Computed values

formula; space group; method; remark; energy of mixing from HfSnS4 and HfSnTe4 in the C2/m structure [meV/atom]
triclinic Hf₂Sn₂Te₅S₃; No. 1; HSE12s; doubtful: it includes the strain energy of another functional's geometry; 3.413